Relaxed structures from a DFT study of the aqueous cleavage of the Ge-O bond of GeH(SiH3)2-OH (a cluster model of SiGe) by H3PO4; 3 further explicit waters

They can include metastable forms and fragments. Learned potentials proposed many of the starting structures.

The reactants' complex (1 Ge, 17 H, 8 O, 1 P and 2 Si atoms, singlet), relaxed in B3LYP-D4 in a continuum of water:
29
pbc="F F F"
Si -0.561 -0.114 -3.464
Ge -0.683 1.442 -1.645
Si 1.148 2.972 -1.388
O -0.632 0.332 -0.152
O 1.411 -1.248 -0.012
P 1.122 -2.628 0.691
O 2.349 -3.454 0.745
O -0.019 -3.373 -0.096
O 0.464 -2.296 2.084
O -0.469 1.756 2.176
O 1.247 -0.124 3.24
O -2.16 -1.907 -0.27
H 0.702 -0.886 -3.367
H -1.717 -1.042 -3.418
H -0.581 0.642 -4.742
H -2.05 2.157 -1.567
H 1.12 3.978 -2.479
H 2.43 2.225 -1.436
H 1.03 3.66 -0.076
H -0.65 0.846 0.694
H 0.619 -0.608 -0.066
H 0.798 -1.458 2.559
H -0.893 -2.856 -0.163
H -1.29 1.923 2.668
H -0.094 2.635 2.002
H 0.64 0.594 2.938
H 1.165 -0.146 4.206
H -2.726 -2 0.512
H -1.719 -1.024 -0.175

The products' complex (1 Ge, 17 H, 8 O, 1 P and 2 Si atoms, singlet), relaxed in B3LYP-D4 in a continuum of water:
29
pbc="F F F"
Si 1.832 -2.778 -1.133
Ge 0.437 -1.013 -1.972
Si -1.829 -1.536 -2.564
O 2.84 -0.661 2.263
O -0.144 1.414 1.572
P -0.278 0.115 0.842
O 0.411 -1.098 1.554
O -1.75 -0.405 0.716
O 0.324 0.257 -0.59
O -1.885 3.388 0.797
O -3.434 1.35 -0.107
O 2.383 2.007 2.461
H 2.339 -3.548 -2.298
H 1.054 -3.678 -0.25
H 2.973 -2.191 -0.388
H 1.145 -0.155 -3.035
H -2.4 -2.518 -1.613
H -2.637 -0.291 -2.559
H -1.821 -2.119 -3.93
H 2.828 0.33 2.326
H 3.435 -0.869 1.525
H 1.39 -0.952 1.831
H -2.436 0.277 0.37
H -1.185 2.753 1.086
H -1.465 3.936 0.117
H -2.949 2.185 0.13
H -3.47 1.336 -1.077
H 1.462 1.897 2.12
H 2.831 2.566 1.807

An intermediate (1 Ge, 17 H, 8 O, 1 P and 2 Si atoms, singlet), relaxed in B3LYP-D4 in a continuum of water:
29
pbc="F F F"
Si -2.466 -0.83 -0.214
Ge -0.395 -1.858 0.394
Si 1.571 -1.479 -0.916
O -0.94 -3.362 -1.57
O 1.65 1.067 2.713
P 0.353 0.703 2.082
O 0.17 1.22 0.606
O -0.795 1.384 2.965
O 0.053 -0.803 1.992
O 0.927 3.64 0.149
O -1.299 -1.917 -3.858
O 2.649 3.562 2.24
H -2.307 -0.137 -1.517
H -3.531 -1.857 -0.338
H -2.86 0.158 0.823
H -0.483 -3.192 1.145
H 1.216 -0.674 -2.111
H 2.574 -0.745 -0.107
H 2.151 -2.771 -1.358
H -1.099 -2.883 -2.422
H -1.734 -3.898 -1.42
H 0.431 2.191 0.419
H -1.701 1.216 2.651
H 0.236 4.298 0.322
H 1.59 3.751 0.881
H -0.497 -1.919 -4.405
H -1.409 -0.99 -3.594
H 2.362 2.642 2.463
H 3.581 3.485 1.986

An intermediate (1 Ge, 17 H, 8 O, 1 P and 2 Si atoms, singlet), relaxed in B3LYP-D4 in a continuum of water:
29
pbc="F F F"
Si 0.285 2.362 -2.155
Ge -0.967 1.592 -0.272
Si -3.081 0.495 -0.474
O -2.288 3.623 -0.519
O -0.429 -0.916 -2.132
P 0.331 -1.334 -0.922
O -0.044 -2.585 -0.183
O 1.882 -1.317 -1.257
O 0.155 -0.073 0.134
O 3.467 -2.378 0.564
O 1.29 -3.052 2.077
O 0.844 -0.436 2.527
H 0.599 3.801 -1.959
H -0.54 2.21 -3.377
H 1.547 1.598 -2.287
H -0.63 2.206 1.094
H -3.556 0.614 -1.874
H -2.941 -0.933 -0.104
H -4.062 1.146 0.43
H -2.671 3.822 -1.39
H -1.79 4.42 -0.276
H 0.723 -3.011 1.258
H 2.488 -1.713 -0.554
H 3.996 -1.702 1.016
H 0.994 -1.416 2.571
H 2.819 -2.695 1.237
H 1.044 -3.855 2.56
H 0.109 -0.253 3.134
H 0.43 -0.221 1.137

An intermediate (1 Ge, 17 H, 8 O, 1 P and 2 Si atoms, singlet), relaxed in B3LYP-D4 in a continuum of water:
29
pbc="F F F"
Si 1.197 -0.21 -2.212
Ge 2.338 -0.505 -0.134
Si 1.682 0.654 1.846
O 3.38 1.728 -0.675
O -0.804 -0.188 0.169
P -1.714 -1.455 0.46
O -0.761 -2.591 0.751
O -2.496 -1.744 -0.923
O -2.785 -1.175 1.468
O -2.09 2.057 -0.214
O -4.144 1.155 1.311
O 1.701 -2.342 0.413
H 0.486 1.09 -2.209
H 2.198 -0.203 -3.311
H 0.244 -1.323 -2.443
H 3.809 -0.942 -0.224
H 2.904 1.044 2.597
H 0.94 1.881 1.473
H 0.85 -0.22 2.704
H 4.026 1.674 -1.397
H -1.285 0.686 0.01
H 2.79 2.459 -0.921
H -1.905 -1.953 -1.668
H -2.898 1.866 0.332
H -1.648 2.799 0.228
H -4.967 1.005 0.824
H -3.713 0.262 1.38
H 0.665 -2.454 0.539
H 2.002 -3.056 -0.175

A reactant or product on its own (1 Ge, 9 H, 4 O, 1 P and 2 Si atoms, singlet), relaxed in B3LYP-D4 in a continuum of water:
17
pbc="F F F"
O -0.942 -2.17 -0.814
P -0.786 -1.687 0.573
O -0.787 -2.928 1.563
O -1.945 -0.704 1.052
O 0.49 -0.881 0.903
Ge 1.193 0.67 0.075
Si 1.502 0.063 -2.227
Si -0.373 2.408 0.612
H -0.709 -2.713 2.51
H -2.845 -0.986 0.811
H 2.513 0.778 0.857
H 0.203 0.095 -2.938
H 2.427 1.052 -2.836
H 2.097 -1.294 -2.298
H 0.28 3.712 0.337
H -0.733 2.316 2.048
H -1.585 2.271 -0.23
